DFT results

[PBEsol] Cd7Se6Te (#160), point defect Cu_Cd (site 5 of 7), substituted fraction x = 1/21 (remark: doubtful): total spin moment per cell = 0.323 μB, largest local magnetic moment (spin contribution) = 0.072 μB
[r²SCAN+D3(BJ)-ATM] In4Se3S, point defect P_S (site 2 of 2) in a sheet, substituted fraction x = 1/4: total spin moment per cell = 1 μB, largest local magnetic moment (spin contribution) = 0.369 μB
[EV93] InGa2P2Sb (#8), neutral point defect V_Ga (next to 2 P and 2 Sb), 36 atoms per supercell (remark: doubtful): total spin moment per cell = 0.249 μB, largest local magnetic moment (spin contribution) = 0.049 μB
[PBEsol] Na2AgTlF6 (#146), point defect Pb_Tl, substituted fraction x = 1/4: total spin moment per cell = 1 μB, largest local magnetic moment (spin contribution) = 0.187 μB
[SOGGA] AsP, point defect Ge_As in a sheet, x_Ge = 12.5%: total spin moment per cell = 1 μB, largest local magnetic moment (spin contribution) = 0.213 μB
[AM05] Cs2K2HgSb2 (R-3m), Ag substituting for Hg, 1 in 4: total spin moment per cell = 1 μB, largest local magnetic moment (spin contribution) = 0.291 μB
[r²SCAN] CsRbLi2Br4 (#38), point defect Se_Br (site 2 of 3), substituted fraction x = 1/16: total spin moment per cell = 1 μB, largest local magnetic moment (spin contribution) = 0.624 μB
[HSE06] ZrMnIr (#12), point defect Ti_Mn, substituted fraction x = 1/12 (remark: doubtful): total spin moment per cell = 1.779 μB
[r²SCAN] KCdBiCl6 (#149), neutral point defect F_i, 27 atoms per supercell: total spin moment per cell = 1 μB, largest local magnetic moment (spin contribution) = 0.441 μB
[LDA] Y3Sc4InN8 (#115), neutral point defect V_Sc (site 1 of 3), 32 atoms per supercell (remark: doubtful: the moment doesn't fit the electron count, so bands are partly filled on this k-mesh): total spin moment per cell = 0.518 μB, largest local magnetic moment (spin contribution) = 0.047 μB
[LDA] CsMnCl3 (#160), point defect In_Mn (site 2 of 3), substituted fraction x = 1/6 (remark: doubtful: the moment doesn't fit the electron count, so bands are partly filled on this k-mesh): total spin moment per cell = 5.778 μB, largest local magnetic moment (spin contribution) = 4.306 μB
[PBEsol] Ca2AuN (#63), point defect Bi_Au, x_Bi = 25% (remark: doubtful: the moment doesn't fit the electron count, so bands are partly filled on this k-mesh): total spin moment per cell = 0.677 μB, largest local magnetic moment (spin contribution) = 0.082 μB